Simulation summary

crystal; symmetry; system; method; result
M'-YTaO4; P2/c; -; DFT-PBE; smallest interatomic separation 1.886 Å
InP; -; film with its surfaces parallel to the (110) planes, ~10 Å thick, outermost P replaced by As; PBE+D4; CBM depth below vacuum 3.82 eV
cubic NbMn2Al; Fm-3m; -; DFT-PBE; "lattice parameter along the a axis 5.998 Å; calculated density 7.073 g cm⁻³; avg. NN distance r_NN 2.597 Å; smallest interatomic separation 2.597 Å"
AlOCl; Pmmn; sheet, 1 layer; PBE+D3(BJ); cleavage energy E_cl 0.23 J/m²
trigonal AuCu3Sn4; P-3m1; Fe at the Cu position (next to 1 Au, 1 Cu and 6 Sn), 1 of 12 replaced; PET-OMat-S (machine-learned potential); energy of substitution 0.50 eV
phenacite-type Ge3N4; -; (0001) facet, 4.6 Å slab; PBE0@PBE; CBM depth below vacuum 5.09 eV
Sc2YInO6; R3; neutral In interstitial, 40-atom cell; DFT-PBEsol; "net spin magnetic moment per cell 1 Bohr magnetons; largest on-site spin moment 0.073 Bohr magnetons"
ordered Mg0.5Cd0.5Cl2; -; two-dimensional (2D) nanosheet; GLLB-SC; theoretical VBM–CBM gap 6.95 eV